Computed values

HSE06 hybrid DFT predicts that Ru3WSi4 (R3) has a computed bandgap energy of 0.0 eV.
B3PW91 gives Zr3As2O3 (Cmcm) a computed bandgap energy of 1.1 eV.
DFT (PBEsol) gives Al3PSb2 (P3m1) a computed bandgap energy of 0.3 eV.
AM05 gives B2Al4P5As (P3m1) a computed bandgap energy of 0.5 eV.
HSE06 hybrid DFT gives GaTlCl5F (P1) a computed bandgap energy of 2.1 eV.
HISS gives SrCe3Hg4 (Im-3m) a computed bandgap energy of 0.0 eV.
DFT (PBEsol) gives Al2B4N3P3 (C222) a computed bandgap energy of 0.2 eV.
HSE06 hybrid DFT predicts that InCuZr (F-43m) has a computed bandgap energy of 0.0 eV.